[HSE06 hybrid DFT] ZrGe (space group Pnma): density of electronic states g(E) within roughly 0.2 eV on either side of the Fermi level = 0.171 states/eV per atom
[DFT-LDA] Ti6Cd2Cu (space group Fmmm), +2.25% uniaxial strain along [010]: density of electronic states g(E) within roughly 0.2 eV on either side of the Fermi level = 0.876 states/eV per atom
[r2SCAN meta-GGA] NaTlTe2 (space group R-3m): density of electronic states g(E) within roughly 0.2 eV on either side of the Fermi level = 0.409 states/eV per atom, average vF = 3.296 10⁵ m/s
[LDA (VWN)] LuHI (space group R-3m) (remark: doubtful: the average over energy may be far from the value at the Fermi level itself, and can even change the other way): density of electronic states g(E) within roughly 0.2 eV on either side of the Fermi level = 0.203 states/eV per atom
[HISS+SOC] TiNb2C2 (space group Immm): density of electronic states g(E) within roughly 0.2 eV on either side of the Fermi level = 0.280 states/eV per atom
[DFT (PBEsol)] AgSnF6 (space group P-1): density of electronic states g(E) within roughly 0.2 eV on either side of the Fermi level = 0.597 states/eV per atom
[WC] NbVW (space group I4mm): density of electronic states g(E) within roughly 0.2 eV on either side of the Fermi level = 1.070 states/eV per atom, average vF = 4.369 10⁵ m/s
[r²SCAN+D4+SOC] AgSbSe (space group C2/m): density of electronic states g(E) within roughly 0.2 eV on either side of the Fermi level = 0.149 states/eV per atom
[r²SCAN-L] Ti3Mo2 (space group R-3m), +2% biaxial strain in the (0001) plane: density of electronic states g(E) within roughly 0.2 eV on either side of the Fermi level = 1.301 states/eV per atom, ΔE vs. the undeformed cell = 10.62 meV/atom, mean in-plane stress σ∥ (positive = tensile) = 5.487 GPa
[DFT (PBEsol)] MgSc2In (space group Fm-3m): density of electronic states g(E) within roughly 0.2 eV on either side of the Fermi level = 0.848 states/eV per atom, average vF = 2.369 10⁵ m/s, Hill shear modulus = 35.43 GPa, isotropic Young's modulus in the Voigt–Reuss–Hill (VRH) scheme = 90.15 GPa, elastic modulus C11 = 81.37 GPa, elastic modulus C12 = 58.24 GPa
[r2SCAN meta-GGA] L12 PtPd3, -3% biaxial strain in the (001) plane, other dimensions held: density of electronic states g(E) within roughly 0.2 eV on either side of the Fermi level = 1.639 states/eV per atom, ΔE vs. the undeformed cell = 40.57 meV/atom, mean in-plane stress σ∥ (positive = tensile) = -15.98 GPa
[DFT-LDA] NbW (space group Cmmm), at 10 GPa: density of electronic states g(E) within roughly 0.2 eV on either side of the Fermi level = 0.566 states/eV per atom, average vF = 8.198 10⁵ m/s
[DFT-LDA] 1T-PdSe2, at 15 GPa: density of electronic states g(E) within roughly 0.2 eV on either side of the Fermi level = 0.400 states/eV per atom, average vF = 6.492 10⁵ m/s
[HSE06 hybrid DFT] W2VMoC4 (space group R3m), on the lattice of Ti2VMoC4: density of electronic states g(E) within roughly 0.2 eV on either side of the Fermi level = 0.463 states/eV per atom
[DFT (PBEsol)] YSc2Rh3 (space group P4/mmm) (remark: doubtful): density of electronic states g(E) within roughly 0.2 eV on either side of the Fermi level = 0.353 states/eV per atom
[DFT-LDA] CoFe7 (space group Fm-3m): density of electronic states g(E) within roughly 0.2 eV on either side of the Fermi level = 1.516 states/eV per atom, maximum atom-resolved spin moment = 0.000 Bohr magnetons